formula & space group & system & theory & remark & WF [eV] \\
\hline
(100) orthorhombic YAsO surface & Imm2 & 9.8 Å film & DFT-PBEsol & doubtful: the cell's symmetry or starting geometry may have kept it from a lower structure & 3.86 \\
(110) tetragonal Zr$_3$HfCN$_3$ surface & P4mm & 9.1 Å film & r2SCAN+SOC & - & 2.29 \\
(010) orthorhombic CuSbS surface & Pnma & 7.9 Å film & DFT-r2SCAN & - & 4.93 \\
(11$\bar{2}$0) hexagonal Sc$_2$MgN surface & P6$_3$/mmc & 8.0 Å film & HSEsol & - & 3.31 \\
(110) Heusler AlPd$_2$Sc surface & Fm$\bar{3}$m & 6.7 Å film & DFT-r2SCAN & - & 4.10 \\
Co & - & (0001)-oriented film, about 15 Å thick, with Ni for the outermost Co & DFT-PBEsol & - & 5.05 \\
V$_2$ZrTe$_6$ & - & P$_{\mathrm{Te}}$ defect (next to 2 V and 1 Zr) in a sheet, 1 in 18 & HISS & doubtful: this k-mesh is coarse for a metal & 5.54 \\
(101) tetragonal Ta$_4$HfSi$_3$ surface & I4/mcm & 11.3 Å film & DFT-PBEsol & - & 4.18 \\
LaAg2Zn2 & I4/mmm & (100) surface, 4.3 Å film & DFT (LDA) & - & 4.04 \\
(010) orthorhombic Nb$_2$HfP surface & Cmcm & 14.7 Å film & DFT-HSE06 & - & 3.70 \\
(10$\bar{1}$0) hexagonal InAuSc surface & P$\bar{6}$2m & 11.0 Å film & DFT-HSE06 & - & 4.45 \\
Cu7Al3 & C2/m & (110) surface, 14.3 Å film & DFT (LDA) & doubtful: the cells may differ in a second way, such as a distortion that only some of them made, so their differences needn't come from the stated change & 4.88 \\
MgPt2Zn2Ga2 & R-3m & (11-20) surface, 8.6 Å film & r2SCAN+D3(BJ)-ATM & - & 4.52 \\
(11$\bar{2}$0) trigonal Al$_2$NiPd$_3$Zr$_2$ surface & P3m1 & 4.2 Å film & DFT-HSE06 & - & 4.29 \\
(001) orthorhombic AgPdSc surface & Cmcm & 10.7 Å film & DFT-HSE06 & - & 3.87 \\
(110) inverse Heusler GaFeMn$_2$ surface & F$\bar{4}$3m & 6.0 Å film & DFT-HSE06 & doubtful & 4.46 \\
Cu6Zn5Ge & P2/m & (001) surface, 12.7 Å film & DFT-PBEsol & - & 4.77 \\
TiPd4Ni3Ge4 & P-42m & (001) surface, 12.8 Å film & DFT-r2SCAN & doubtful & 4.62 \\
Ni3Ge & - & (100) film, about 9 Å thick, with Cu for the outermost Ni & DFT-r2SCAN & - & 4.76 \\
MnFe5Al6 & Cmmm & (010) surface, 12.1 Å film & DFT-r2SCAN & doubtful & 4.51 \\
(100) orthorhombic W$_2$B$_3$ surface & Imm2 & 7.6 Å film & r2SCAN+SOC & - & 5.10 \\
(100) tetragonal In$_4$GeS$_3$ surface & I4/mmm & 11.2 Å film & DFT-PBEsol & - & 4.23 \\
SrPdRuGe2 & I-4m2 & (100) surface, 6.3 Å film & DFT-r2SCAN & - & 3.80 \\
(110) orthorhombic PtCoW surface & Imm2 & 10.9 Å film & DFT-HSE06 & - & 5.24 \\
(11$\bar{2}$0) hexagonal ScCaB$_4$ surface & P6/mmm & 6.3 Å film & DFT-HSE06 & - & 2.94 \\
trigonal TaVCSe$_2$ & P3m1 & 2D form, 2 layers & r2SCAN+D3(BJ) & doubtful & 4.88 \\
TaNb2Al & P4/mmm & (110) surface, 4.8 Å film & DFT-PBEsol & - & 4.73 \\
(110) cubic BiInAg surface & F$\bar{4}$3m & 7.2 Å film & DFT-PBEsol & - & 4.37 \\
TaWGe & P-62m & (10-10) surface, 18.3 Å film & optB88-vdW & - & 4.74 \\
(10$\bar{1}$0) hexagonal CrGe surface & P6/mmm & 14.3 Å film & DFT-HSE06 & - & 4.35 \\
(10$\bar{1}$0) hexagonal Al$_3$AuSc$_2$ surface & P6$_3$/mmc & 13.9 Å film & DFT-r2SCAN & - & 3.61 \\
(101) tetragonal RhCaAsF surface & P4/nmm & 10.8 Å film & r2SCAN+D3(BJ) & - & 4.04 \\